Computed values

MoSi2 thermal ALD using MoO2Br2 first, SiH4 second and H2 third, on the Mo/Si-terminated tetragonal MoSi2(110) substrate (doses: 10 Pa for 2 s then 100 Pa for 10 s then 100 Pa for 10 s, with 5 s purges) was studied in a mean-field microkinetic model on r²SCAN+rVV10//rev-vdW-DF2 (worse than guessing on published processes) (remark: this model missed its lab check; some by-products' volatility is assumed; no growth of MoSi2, with solid SiO2 favoured; that may be false, as this functional puts deposition too far uphill; not yet steady), where its net Mo growth per cycle (200 °C) equals 0.016 atoms/nm² and its net Si growth per cycle (200 °C) equals 0.032 atoms/nm². Within a mean-field microkinetic model on RPBE//rev-vdW-DF2 (worse than guessing on published processes), thermal ALD of Mo on Mo(111) using Mo(CO)6 and H2O (doses: 10 Pa for 2 s then 100 Pa for 10 s, with 5 s purges) (remark: this model missed its lab check; the model has no sink for the precursor's carbon, so any that stays limits growth; saturation is unsure, as dense layers rebuild the surface; no growth of Mo, with solid Mo2C favoured; that may be false, as this functional puts deposition too far uphill) is found to have a net Mo growth per cycle (100 °C) of 0.14 atoms/nm².